rhombohedral B8N4As3P [R3m]
functional: SevenNet-0 (machine-learned potential)
remark: doubtful: it relaxed to a cell whose proportions differ from the given one's by over 8%
formation energy: -0.1 eV per atom

Al2B2PN3 [Pm]
functional: DFT (PBEsol)
mean distance from N to its 2 nearest neighbours: 1.649 Å
mean distance from P to its 2 nearest neighbours: 1.938 Å

orthorhombic TiVO4 [Pmn2_1], (010) surface, 7.4 Å thick
functional: HSE06+D3(BJ)-ATM
magnetic moment: 0.2 μB per atom

orthorhombic ordered Sc0.4In0.4Al0.2N [Imm2]
functional: AM05
remark: doubtful
electron effective mass: 0.17 electron masses

tetragonal TaVC2 [P4/mmm], (110) surface, 8.7 Å thick
functional: r2SCAN meta-GGA
surface energy: 1.4 J/m²

trigonal TiSi3C4 [P3m1], (11-20) surface, 7.8 Å thick
functional: HSE06 hybrid DFT
ionization energy: 5.1 eV

monoclinic HfNbNO3 [P2_1], (100) surface, 9.9 Å thick
functional: PBE0@PBE
computed band gap: 4.8 eV

LuScSiGeO7 [P1]
functional: MACE-MPA-0 (machine-learned potential)
shear modulus (Hill average): 59.65 GPa
Young's modulus (Hill average): 157.4 GPa
highest zone-centre vibration of the computed cell: 980.1 cm⁻¹
energy of mixing from LuScSi2O7 and LuScGe2O7 in the C2 structure: 4.659 meV/atom

monoclinic ordered PbSe0.8Te0.2 [C2/m]
functional: DFT (PBEsol)
shortest distance between two atoms: 3.024 Å

ε-indium monoselenide [P-6m2], neutral vacant Se site (site 2 of 2), 32-site supercell, μ_Se at the Se-rich limit
functional: vdW-DF-C09
remark: doubtful: it includes the strain energy of another functional's geometry
formation energy: 2.4 eV

rutile VO2 [P42/mnm], (001) surface, 7.1 Å film
functional: DFT (PBE)
surface energy: 1.2 J/m²

orthorhombic Cd3F2Br2Cl2 [Fmmm]
functional: PBEsol+D3(BJ)
electron effective mass: 0.29 electron masses

monoclinic Ni3CuAuAg3Sn4 [P2/m]
functional: DFT (PBE)
formation energy: 0.0 eV per atom

rhombohedral ordered Al0.2Sc0.8N [R-3m], neutral vacant Al site, calculated in a cell of 40 atoms
functional: r2SCAN meta-GGA
remark: doubtful: the moment doesn't fit the electron count, so bands are partly filled on this k-mesh
net spin moment of the cell: 2.654 μB
largest spin moment on one atom: 0.323 μB

berndtite (tin disulfide) [P-3m1], two-dimensional structure, 1L
functional: PBEsol+D3(BJ)
remark: doubtful: it includes the strain energy of another functional's geometry
formation energy: -0.5 eV per atom

monoclinic magnesium metasilicate [C2/m]
functional: DFT (PBE)
lowest optical phonon at the zone centre (negative if imaginary): 163.6 cm⁻¹

rhombohedral PbSnSSe [R3m], (11-20) surface, 8.5 Å thick
functional: DFT (PBE)
surface energy: 0.2 J/m²

cubic NaLiO [F-43m]
functional: r2SCAN meta-GGA
volume: 11 Å³ per atom

hcp titanium, (0001) surface, 11.3 Å thick
functional: DFT (PBE)
density of states within about 0.2 eV of the Fermi level: 1.338 states/eV per atom

MnP-type platinum silicide, (001) surface, 8.9 Å thick
functional: DFT (PBEsol)
density of states within about 0.2 eV of the Fermi level: 0.381 states/eV per atom

ordered In0.25Ga0.75Se, Zn-for-In substitution in a sheet, substitution level 1/4
functional: PBEsol+D3
remark: doubtful: a missing or small moment may come from starting with too little spin, or none
computed widest gap near the Fermi level: 1.347 eV
computed gap between filled and empty levels: 0.000 eV

trigonal Al2GaP2As [P3m1], neutral vacant Ga site, relative to the pure elements, supercell of 24 atoms
functional: DFT (PBE)
remark: doubtful
formation energy: 3.3 eV

cubic BaHg [Pm-3m]
functional: r2SCAN meta-GGA
computed band gap: 0.0 eV
experiment: band gap = 0 eV (CsCl type, a metal, no gap)

orthorhombic Ti2Al2CN [Imm2]
functional: DFT (PBE)
computed band gap: 0.0 eV